We ran r2SCAN on an O atom (bonded to 1 In, 1 Ga and 1 Zn; to 1 In and 2 Ga without the defect; 3.78 Å from the defect) at interstitial H (charge -1; as a hydroxyl; nearest metals Zn at 2.3 Å, Ga at 2.3 Å, In at 2.6 Å, In at 2.8 Å and In at 2.8 Å) in low-density non-crystalline InGaZnO4 (mass density 4.75 g/cm³) (remark: not checked against measurements; a learned potential made the glass; it may ionize in a larger cell; metals trap two of the electrons, and in HSE06 such forms are almost never as stable as charge +1; includes a lasting rearrangement of the glass; without the cell's charged background, about 0.2 eV higher per unit of positive charge; with the core hole its sign may differ) and found that its initial-state chemical shift of the O 1s binding energy from its mean in the defect-free film is -0.11 eV and its initial-state O 1s core-level binding energy shift relative to the same atom in the defect-free structure is -0.32 eV.
When the gas-phase reaction CoCl2(OMe2) → CoCl2 + Me2O is calculated with r²SCAN-D4//PBE0-D3(BJ) (remark: this method missed its lab check), the BDE at 298 K is 73.9 kJ mol⁻¹.
When an O atom (bonded to 3 Ga and 1 Zn; to 2 Ga and 1 Zn without the defect; 3.50 Å from the defect) at an O vacancy holding two H (charge 0; as two H on metals; the missing O was bonded to 2 Ga and 2 Zn; nearest metals Ga at 1.9 Å, Zn at 2.3 Å, Zn at 2.7 Å, Zn at 3.0 Å and Ga at 3.0 Å) in amorphous GaZnO_x (Ga/Zn = 1/1) is calculated with HSE06 on r²SCAN geometries (remark: such values missed their lab check; a learned potential made the glass), the C_Q(¹⁷O) is -4.33 MHz.
When the model's only O atom bonded to two Al, one Ga and one Zn in the amorphous Al2O3 in a stack of amorphous Al2O3 on amorphous InGaZnO4 is calculated with PBEsol on HSE06 geometries (remark: atoms' shifts narrowly missed their lab check; one small model of the interface; the band offset between the layers probably has the wrong sign), the initial-state O 1s binding energy minus the mean value inside amorphous InGaZnO4 is 0.00 eV.
We ran r²SCAN+rVV10 on the etch step CH2F2(g) → CH2F (on 1 Ge) + F (on 1 Ge) (CH2F2 breaking its C-F bond) on bare p(2×2)-reconstructed Ge(100) surface (buckled dimers) (1.28 nm² cell) and found that its ΔZPE‡ (relative to the adsorbed state) is -0.07 eV, its ZPE(TS) − ZPE(separated reactants) is -0.05 eV, its zero-point vibrational energy (ZPVE) correction to the pre-reaction adsorption energy is 0.02 eV and its zero-point vibrational energy (ZPVE) contribution to the reaction energy from isolated reactants to product is -0.03 eV.
When Al replacing In in c-indium(III) oxide (on the In site with 6 O neighbours at a mean 2.19 Å, net spin 1 μB at charge +1 and 0 μB at charge 0, in a metastable form at charge 0) is calculated with r2SCAN (remark: from an extrapolated curve; such values missed their lab check), the Franck–Condon relaxation energy in charge state +1 after a vertical transition from charge state 0 is 0.58 eV and the S_HR in charge state +1, from the geometry of charge state 0 is 16.
We ran r²SCAN+rVV10//rev-vdW-DF2 on the surface reaction NH3* + I* → NH2* + HI* on the Ru/Si-terminated (110) surface of CsCl-type RuSi (remark: the same calculation in rev-vdW-DF2 missed its lab check) and found that its activation barrier with respect to the separately adsorbed reactants is 1.98 eV.
We ran r2SCAN on w-GaN:Y with Y at 8.33% of cation sites (stress-free, one quasi-random Ga44Y4N48 cell) (remark: not checked against measurements) and found that its electromechanical coupling coefficient k_t² is 3.2 %.